Calculated properties

compound & system & theory & remark & result \\
\hline
V_C near the interface of SiO$_2$ on the polar faces of 4H-SiC, model 3 & 0.7 Å into 4H-SiC from interface 2 (C face, (000$\bar{1}$), 4H-SiC/SiO$_2$), site bonded to 4 Si & HSE06 & one site in one model; the defect moves or rebonds away from this site & total spin magnetization in charge state +2 0.00 μ_B; nearest Si–Si spacing across the vacancy for q = +2 3.07 Å \\
V_O–N pair near the monoclinic HfO$_2$(001)/amorphous SiO$_2$ heterointerface & 1.5 Å inside the m-HfO$_2$ layer, measured from interface 1 & HSE06 & one site in one model & total spin magnetization in charge state -1 0.00 μ_B; shortest interatomic distance from the N atom to a bonded neighbour, Hf, charge state -1 1.991 Å; partial charge of the nitrogen atom from intrinsic atomic orbitals, charge state -1 -0.90 e \\